Computed values

## rhombohedral Ti6NbMoC4 (R3m), neutral Ti vacancy (site 1 of 2), 24-atom cell
DFT (r2SCAN) results
average outward displacement of the defect's nearest neighbors: 0.044 Å
largest atomic shift in the host crystal: 0.096 Å

## GaAl3As4 (P3m1), neutral Al vacancy (site 1 of 6), 64-atom cell
DFT (r2SCAN) results
average outward displacement of the defect's nearest neighbors: -0.005 Å
largest atomic shift in the host crystal: 0.036 Å

## Ca2MgGa3Al4 (P-4m2), neutral Mg-on-Ca antisite, 30-atom cell
DFT (r2SCAN) results
average outward displacement of the defect's nearest neighbors: -0.014 Å
largest atomic shift in the host crystal: 0.085 Å

## monoclinic CaMg2Al2N4 (Cm), neutral Al vacancy (site 2 of 2), 27-atom cell
DFT (r2SCAN) results
average outward displacement of the defect's nearest neighbors: 0.244 Å
largest atomic shift in the host crystal: 0.305 Å

## AlAsSe3 (C2/m), neutral Se vacancy (next to 2 As), 30-atom cell
r2SCAN+D3(BJ) results
average outward displacement of the defect's nearest neighbors: 0.029 Å
largest atomic shift in the host crystal: 0.090 Å

## hexagonal Hf4C3S (P63/mmc), neutral C-on-S antisite defect, 48-atom cell
DFT (r2SCAN) results
average outward displacement of the defect's nearest neighbors: -0.182 Å
largest atomic shift in the host crystal: 0.186 Å

## monoclinic BaSr3Zr4O12 (Pm), neutral Sr vacancy (site 1 of 3), 40-atom cell
DFT (r2SCAN) results
average outward displacement of the defect's nearest neighbors: 0.234 Å
largest atomic shift in the host crystal: 0.474 Å

## rhombohedral CoPdSi4 (R-3m), neutral Si-on-Co antisite defect, 24-atom cell
DFT (r2SCAN) results
average outward displacement of the defect's nearest neighbors: 0.119 Å
largest atomic shift in the host crystal: 0.124 Å